| Compound | Space group | System | Theory | Remark | Result |
|---|---|---|---|---|---|
| monoclinic P21/c Hf₀.₅Zr₀.₅O₂ co-doped with La (6.25%) and Ta (6.25%) on the cation sublattice | - | ε_xx = ε_yy = +2% referred to the polar phase's (001) plane, this phase's own lowest-energy orientation, one SQS realization, Hf₁₄Zr₁₄La₂Ta₂O₆₄ | GGA-PBEsol | not checked against measurements | energy difference from the polar Pca2_1 film, E − E_film(Pca2_1) -68.5 meV per formula unit |
| 4H-CSi | P6₃mc | O_C-Ge_Si, 4H polytype, charge +1, spin 1/2, on the hexagonal site of C and the quasi-cubic site of Si, about Cs symmetry, nucleus: C with 4 Si at 1.87 to 1.89 Å, 4.64 Å from the atom with the most spin | r2SCAN on HSE06 geometries | in a test radical the isotropic part was over 25% off the all-electron value | isotropic HFCC for ¹³C 19.0 MHz; ¹³C anisotropic hyperfine parameter b (A∥ = a + 2b) 1.75 MHz |
| a-InGaZnO (In:Ga:Zn = 1:1:4) | - | Zn atom (bonded to 4 O; 3.71 Å from the defect) at an O vacancy (charge 0; the missing O was bonded to 4 Zn; nearest metals Zn at 1.6 Å, Zn at 1.7 Å, Zn at 1.8 Å, Zn at 1.8 Å and Ga at 3.5 Å) | LAK on r2SCAN geometries | such values missed their lab check; a learned potential made the glass | QCC C_Q for Zn-67 -19.3 MHz |
| monoclinic HfO₂ | - | Ir_Hf defect, charge +2, spin 3/2, about C1 symmetry, nucleus: O with 1 Ir at 1.93 Å and 2 Hf at 2.13 Å, 1.93 Å from the atom with the most spin | HSE06 hybrid DFT | the ground state is unsure | p-projected spin magnetization within the atom's PAW sphere 0.099 electrons |
| missing O atom near the interface of an Al₂O₃ film on Ge(001) | - | 0.4 Å into the amorphous Al2O3 from interface 1, the upper (001) face of Ge against Al2O3, at a site bonded to 1 Al + 2 Ge, Fermi level at the VBM of Ge, against O2 molecules | HISS | one site in one model; not converged with the cell's size; not checked against measurements | formation energy (q = 0) 3.13 eV |
| gaseous GaMe2(OSiH3) | - | name: dimethyl(siloxo)gallium | binary-encounter-Bethe (BEB) theory on G0W0 levels//ωB97X-D3(BJ) | not checked against measurements | electron-impact ionisation rate coefficient for Maxwellian electrons at kT = 2 eV 2.8e-16 m³/s; electron-impact ionisation rate coefficient for Maxwellian electrons at kT = 3 eV 2.6e-15 m³/s; electron-impact ionisation rate coefficient for Maxwellian electrons at kT = 5 eV 1.9e-14 m³/s; electron-impact ionisation rate coefficient for Maxwellian electrons at kT = 10 eV 1e-13 m³/s |
| migration of In atoms through the bulk ruthenium lattice | - | - | GGA-PBEsol | the same calculation in r2SCAN missed its lab check | vacancy-mediated migration barrier of substitutional In on Ru sites, as an In–vacancy pair 2.56 eV |
| anatase O₂Ti | I4₁/amd | interstitial helium (Heᵢ) diffusion, path: the lowest for long-range travel, charge 0 | GGA-PBEsol | not checked against measurements | lowest principal value of the migration dipole tensor, P_saddle − ⟨P_ground⟩ with the ground state averaged over its orientations (positive when it dilates the lattice) -1.2 eV; intermediate principal value of the saddle-point elastic dipole tensor relative to the orientation-averaged ground state (positive = expansive) 2.1 eV; ΔP_max, largest principal elastic dipole of the transition state after subtracting the orientation-averaged ground-state dipole (positive for dilatation of the crystal) 2.2 eV |